Simulation summary

r2SCAN meta-GGA gives Ca₂Au₇Zn₁₂ intermetallic [P-6, hexagonal] a states at the Fermi level per eV per atom of its element (Ca 3d) of 0.41, a states at the Fermi level per eV per atom of its element (Au 5d) of 0.058 and a states at the Fermi level per eV per atom of its element (Zn 3d) of 0.006. r2SCAN meta-GGA predicts that Ta₂Ni₂Ir intermetallic [P4/mbm, tetragonal] has a quadrupole coupling size (Ni) of 30.3 MHz and a highest NQR line (Ni) of 15.2 MHz. r2SCAN meta-GGA gives MoMnIr₆ intermetallic [P4/mmm, tetragonal] an interband ε2 (3 eV) of 29 and an interband ε2 (5 eV) of 8.6. r2SCAN meta-GGA gives YCmV₂O₈ [I-4m2, tetragonal] a nearest neighbours (V–O) of 1.71 Å, a nearest neighbours (Y–O) of 2.33 Å and a nearest neighbours (Cm–O) of 2.36 Å. r2SCAN+U+rVV10 gives K6FeCl8 [Immm] a magnetic moment of 0.3 μB/atom. r2SCAN+U predicts that Na₂Co₂B₁₂O₂₁ [C2/c, monoclinic] has a mean Bader basin volume (Na) of 9.2 Å³, a mean Bader basin volume (Co) of 9.5 Å³, a mean Bader basin volume (B) of 1.4 Å³ and a mean Bader basin volume (O) of 14.2 Å³. HSE06 hybrid DFT predicts that RbCrTeO₆ [P312, trigonal] has a theoretical least direct gap of 2.68 eV and a theoretical band gap with spin-orbit coupling of 2.60 eV. r2SCAN shifted to the HSE06 gap predicts that Li₃ClF₂ [Immm, orthorhombic] has a refractive index at long wavelengths of 1.55, an electronic permittivity of 2.39, a refractive index at 589 nm of 1.56, a birefringence at long wavelengths of 0.027, a birefringence at 589 nm of 0.028 and a Abbe number of 68.